Computed values

Calculations on a neutral Sc vacancy (next to 2 As, 1 Se and 3 Te) in Sc6As2Te3Se in C2/m (36-atom cell) with r2SCAN+SOC yield a mean density of states in a window of roughly ±0.4 eV centred on EF of 0.450 states/eV per atom.
Calculations on Ag2Cu3Al8 in Cmmm with SCAN+rVV10 yield a mean density of states in a window of roughly ±0.4 eV centred on EF of 0.253 states/eV per atom.
With DFT-PBEsol, we obtain for a neutral Mo-on-Zr antisite (site 2 of 2) in Zr3Nb2MoN6 in P-6m2 (48-atom cell) a mean density of states in a window of roughly ±0.4 eV centred on EF of 0.407 states/eV per atom.
Calculations on the P_C defect (site 1 of 3) in Ta4Nb2C3 in P3m1 (1 in every 12 substituted) with DFT-PBEsol yield a mean density of states in a window of roughly ±0.4 eV centred on EF of 0.379 states/eV per atom.
Calculations on the Ba_Cs defect in CsAgCl3 in I4/mmm (1 in every 6 substituted) with DFT-HSE06 (remark: doubtful: a missing or small moment may come from starting with too little spin, or none) yield a mean density of states in a window of roughly ±0.4 eV centred on EF of 0.182 states/eV per atom.
Calculations on Sc2Pd2Pt2Zn3 in Cm with DFT-PBEsol yield a mean density of states in a window of roughly ±0.4 eV centred on EF of 0.341 states/eV per atom and a mixing energy relative to Sc2Pt4Zn3 and Sc2Pd4Zn3 in the C2/m structure of -9.395 meV/atom.
Calculations on a sheet of As3Se4 with DFT-PBEsol (remark: doubtful) yield a mean density of states in a window of roughly ±0.4 eV centred on EF of 0.357 states/eV per atom.
Calculations on As substituting for P (site 3 of 3) in La2Ni4GeP3 in Cmm2 (1 in 9) with DFT (LDA) yield a mean density of states in a window of roughly ±0.4 eV centred on EF of 0.516 states/eV per atom.
With r2SCAN+SOC, we obtain for the C_N defect (site 2 of 4) in HfZr7N8 in P-6m2 (x_C = 4.17%) a mean density of states in a window of roughly ±0.4 eV centred on EF of 0.255 states/eV per atom.
Calculations on the neutral Pd_i defect in LaPd4P2 in P42/mnm (cell size N_atoms = 28) with DFT-r2SCAN yield a mean density of states in a window of roughly ±0.4 eV centred on EF of 0.483 states/eV per atom.
With mBEEF, we obtain for Ca4Ir in Pm-3m a mean density of states in a window of roughly ±0.4 eV centred on EF of 0.619 states/eV per atom.
With DFT-HSE06, we obtain for Zr6PtSb2 in P31m a mean density of states in a window of roughly ±0.4 eV centred on EF of 0.491 states/eV per atom.
With rev-vdW-DF2, we obtain for Nb5GaSn2 in C2/c a mean density of states in a window of roughly ±0.4 eV centred on EF of 0.637 states/eV per atom.
With DFT-PBEsol, we obtain for ZrSiGe in Pm a mean density of states in a window of roughly ±0.4 eV centred on EF of 0.300 states/eV per atom, a Hill-averaged shear modulus GH of 91.02 GPa, a Young's modulus E in the Hill approximation of 220.2 GPa, a mixing energy relative to ZrSi2 and ZrGe2 in the Cmcm structure of 15.78 meV/atom, a ν (Hill average) of 0.210 and a speed of sound (longitudinal, polycrystalline) of 6.301 km/s.
With optB88-vdW, we obtain for Sn substituting for Ga (site 1 of 3) in Ga3Al5N7As in Cm (1 in 6) a mean density of states in a window of roughly ±0.4 eV centred on EF of 0.069 states/eV per atom.
With DFT-HSE06, we obtain for the neutral Va_Ni defect in Hf2NiSi2 in P4/mbm (cell size N_atoms = 30) a mean density of states in a window of roughly ±0.4 eV centred on EF of 0.281 states/eV per atom.